First-principles data

the fragmentation of the cyclic adsorbate CH(SiI<sub>3</sub>)CHCHCHCH into Cp and SiI<sub>3</sub> adspecies on the nickel-terminated (100) facet of delta-Ni<sub>2</sub>Si in the b < a < c setting was studied in rev-vdW-DF2 (remark: this method missed its lab check), where its activation barrier from the adsorbed reactant equals 0.59 eV and its energy of the transition state relative to the gas-phase reactant equals -2.14 eV. Within rev-vdW-DF2, Cl loss from SiClOC(CH<sub>3</sub>)(CHC(CH<sub>3</sub>)(O))* to form SiOC(CH<sub>3</sub>)(CHC(CH<sub>3</sub>)(O))* + Cl* on IrSi(011) (Si-terminated, axis convention b < a < c) (remark: this method missed its lab check) is found to have an activation barrier from the adsorbed reactant of 0.42 eV. Within rev-vdW-DF2, the reaction Ru(chd)(CO)3* → Ru(CO)3* + chd* on Ru(0001) precovered with 5.0 O per nm² (1.59 nm² cell, chd: 1,3-cyclohexadiene) (remark: this method missed its lab check on clean surfaces' barriers; the path may rise further; only an estimate, as no saddle converged) is found to have an activation barrier from the adsorbed reactant of 2.96 eV. Within RPBE//rev-vdW-DF2, the reaction Rh(acac)3* → Rh(CH3C(O)CHC(CH2)O)(acac)2* + H* on Rh(111) precovered with 1.3 acac per nm² (1.57 nm² cell, acac: acetylacetonate) (remark: the reactant is unbound in this method, so this means little) is found to have an activation barrier from the adsorbed reactant of 0.52 eV. the reaction Mo(HN(CH3)2)(N(CH3)2)2(NH)* → Mo(N(CH3)2)2(NH)* + HN(CH3)2* on Mo/N-terminated β-Mo2N(001) was studied in rev-vdW-DF2 (remark: this method missed its lab check; the barrier may be too low, as DFT didn't follow the whole path), where its activation barrier from the adsorbed reactant equals 0.87 eV. the reaction Ni(tmeda)Cl2* → Ni(CH3N(CH3)CH2CHN(CH3)CH3)Cl2* + H* on Si-terminated NiSi2(111) (tmeda: tetramethylethylenediamine) was studied in optB88-vdW//rev-vdW-DF2 (remark: the same calculation in rev-vdW-DF2 missed its lab check; a much lower path may exist; it probably has a faster way to split), where its activation barrier from the adsorbed reactant equals 2.72 eV and its energy of the transition state relative to the gas-phase reactant equals 0.97 eV. the reaction TaCpN(CO)* → TaCpN* + CO* on N-terminated ε-TaN(10-11) was studied in optB88-vdW//rev-vdW-DF2 (remark: the same calculation in rev-vdW-DF2 missed its lab check), where its activation barrier from the adsorbed reactant equals 0.56 eV. the reaction cyclo[CCHCHCHCH]* → cyclo[CCCHCHCH]* + H* on Al-terminated γ-TiAl(110) was studied in r2SCAN+rVV10//rev-vdW-DF2 (remark: the same calculation in rev-vdW-DF2 missed its lab check; the slab's lower magnetic state isn't used), where its activation barrier from the adsorbed reactant equals 0.10 eV. the reaction Mo(N(CH3)2)3* → Mo(N(CH3)2)2* + N(CH3)2* on Si-terminated tetragonal MoSi2(112) was studied in rev-vdW-DF2 (remark: this method missed its lab check; the surface itself rearranges; the barrier may be too low, as DFT didn't follow the whole path), where its activation barrier from the adsorbed reactant equals 0.66 eV. the reaction C2H4* → 2 CH2* on Al/Ni-terminated NiAl(110) was studied in r2SCAN+rVV10//rev-vdW-DF2 (remark: the same calculation in rev-vdW-DF2 missed its lab check), where its activation barrier from the adsorbed reactant equals 1.28 eV and its energy of the transition state relative to the gas-phase reactant equals 0.63 eV. the reaction CH2CHC* → CH2* + CHC* on Si-terminated PtSi(011) (axes b < a < c) was studied in RPBE//rev-vdW-DF2, where its activation barrier from the adsorbed reactant equals 1.44 eV. the reaction H2* → 2 H* on Al-terminated θ-CuAl2(001) precovered with 8.2 CH3 per nm² (1.46 nm² cell) was studied in RPBE//rev-vdW-DF2 (remark: the surface itself rearranges), where its activation barrier from the adsorbed reactant equals 1.13 eV, its reverse activation barrier from the separately adsorbed products equals 1.14 eV, its energy of the transition state relative to the gas-phase reactant equals 1.14 eV and its energy of the transition state less that on the clean surface, both relative to the gas equals 0.40 eV. Within rev-vdW-DF2, the reaction AlH(acac)* → Al(acac)* + H* on Ni(111) (acac: acetylacetonate) (remark: this method missed its lab check) is found to have an activation barrier from the adsorbed reactant of 0.03 eV. scission of surface-bound CHCHCCCHO into surface-bound CCCHO and C<sub>2</sub>H<sub>2</sub> on Mo(321) was studied in RPBE//rev-vdW-DF2, where its activation barrier from the adsorbed reactant equals 0.50 eV. H<sub>2</sub>O_ads → OH_ads + H_ads on silicon-terminated NbSi<sub>2</sub>(10-12) was studied in rev-vdW-DF2 (remark: this method missed its lab check; a lower path, on which other bonds change too, may exist), where its activation barrier from the adsorbed reactant equals 0.60 eV and its energy of the transition state relative to the gas-phase reactant equals 0.13 eV. CH<sub>3</sub>C(CH)N* dissociation to CH<sub>3</sub>CCH* + N* on the CoSi(100) surface exposing both Co and Si was studied in rev-vdW-DF2 (remark: this method missed its lab check), where its activation barrier from the adsorbed reactant equals 1.51 eV. the dissociation of adsorbed CH<sub>3</sub>CH into adsorbed CH<sub>3</sub> and CH on Si-terminated C49 TiSi<sub>2</sub>(021) (lattice parameters a < c < b) was studied in RPBE//rev-vdW-DF2, where its activation barrier from the adsorbed reactant equals 1.79 eV. the reaction IrF3* → IrF2* + F* on Al/Ir-terminated IrAl(110) was studied in RPBE//rev-vdW-DF2 (remark: further bonds break past the saddle), where its activation barrier from the adsorbed reactant equals 0.46 eV. Within rev-vdW-DF2, the elementary step SiCl<sub>3</sub>CH<sub>3</sub>* + * → SiCl<sub>2</sub>CH<sub>3</sub>* + Cl* on Ir(111) (remark: this method missed its lab check) is found to have an activation barrier from the adsorbed reactant of 0.46 eV and an energy of the transition state relative to the gas-phase reactant of -0.06 eV. Within RPBE//rev-vdW-DF2, the surface reaction CH<sub>2</sub>NC_ads → CH<sub>2</sub>_ads + CN_ads at the Al/Co-terminated (110) surface of CoAl (remark: the program warned about an electronic state; the barrier may be far too high, as the path may not begin at the reactant's lowest pose) is found to have an activation barrier from the adsorbed reactant of 0.87 eV. Within optB88-vdW//rev-vdW-DF2, the reaction Ru(acac)(CO)2* → Ru(CO)2* + acac* on Al-terminated RuAl(100) (acac: acetylacetonate) (remark: the same calculation in rev-vdW-DF2 missed its lab check; an earlier saddle may be higher) is found to have an activation barrier from the adsorbed reactant of 0.24 eV. CH<sub>3</sub>Cl* dissociation to CH<sub>3</sub>* + Cl* on the CoSi<sub>2</sub>(110) surface exposing both Co and Si was studied in rev-vdW-DF2 (remark: this method missed its lab check), where its activation barrier from the adsorbed reactant equals 1.11 eV and its energy of the transition state relative to the gas-phase reactant equals 0.56 eV. the reaction MoOCl* → MoO* + Cl* on Si-terminated Mo3Si(110) was studied in r2SCAN+rVV10//rev-vdW-DF2 (remark: the same calculation in rev-vdW-DF2 missed its lab check), where its activation barrier from the adsorbed reactant equals 0.97 eV. Within optB88-vdW//rev-vdW-DF2, the reaction CH3N(C)CH2* → CH3N(C)CH* + H* on W(110) (remark: the same calculation in rev-vdW-DF2 missed its lab check) is found to have an activation barrier from the adsorbed reactant of 0.58 eV. Al(C<sub>2</sub>H<sub>5</sub>)<sub>3</sub>I_ads → Al(C<sub>2</sub>H<sub>5</sub>)<sub>3</sub>_ads + I_ads on aluminum-terminated Al<sub>3</sub>Ti(110) was studied in optB88-vdW//rev-vdW-DF2 (remark: the same calculation in rev-vdW-DF2 missed its lab check; only an estimate, as no saddle converged; a reactant or product has no intact minimum), where its activation barrier from the adsorbed reactant equals 0.30 eV. the reaction TiCl* → Ti* + Cl* on Si-terminated TiSi(210) (axes b < c < a) was studied in RPBE//rev-vdW-DF2 (remark: the saddle has no imaginary mode on a rigid slab; the top lies below the separated reactants or products), where its activation barrier from the adsorbed reactant equals 0.94 eV. Within optB88-vdW//rev-vdW-DF2, Al(C<sub>2</sub>H<sub>5</sub>)<sub>2</sub>(acac)* → Al(C<sub>2</sub>H<sub>5</sub>)<sub>2</sub>* + acac* on Al<sub>3</sub>Sc(111) (Al/Sc termination) (acac: acetylacetonate) (remark: the same calculation in rev-vdW-DF2 missed its lab check; DFT didn't follow the whole path) is found to have an activation barrier from the adsorbed reactant of 0.44 eV and an energy of the transition state relative to the gas-phase reactant of -1.11 eV. Within rev-vdW-DF2, Ti(NH<sub>3</sub>)Br* dissociation to Ti(NH<sub>3</sub>)* + Br* on the TiN(100) surface exposing both N and Ti (remark: this method missed its lab check; the top lies below the separated reactants or products) is found to have an activation barrier from the adsorbed reactant of 0.79 eV. the reaction H2* → 2 H* on Si/Ti-terminated Ti5Si3(0001) was studied in optB88-vdW//rev-vdW-DF2 (remark: the same calculation in rev-vdW-DF2 missed its lab check; the program warned about an electronic state; the saddle is mainly another motion than the bond's breaking), where its activation barrier from the adsorbed reactant equals 0.12 eV and its energy of the transition state relative to the gas-phase reactant equals -0.23 eV. Within optB88-vdW//rev-vdW-DF2, the elementary step CH<sub>3</sub>CHC* + * → CH<sub>2</sub>CHC* + H* on Co(0001) (remark: the same calculation in rev-vdW-DF2 missed its lab check) is found to have an activation barrier from the adsorbed reactant of 0.95 eV. the dissociation of adsorbed SiI into adsorbed I and Si on the Ni/Si-terminated NiSi(111) surface was studied in r2SCAN+rVV10//rev-vdW-DF2 (remark: the same calculation in rev-vdW-DF2 missed its lab check), where its activation barrier from the adsorbed reactant equals 0.44 eV. dissociation of adsorbed SiI<sub>2</sub> into adsorbed SiI and an adsorbed I atom on Si-terminated MnP-type RhSi(011) (axes b < a < c) was studied in rev-vdW-DF2 (remark: this method missed its lab check), where its activation barrier from the adsorbed reactant equals 0.35 eV and its energy of the transition state relative to the gas-phase reactant equals -2.70 eV.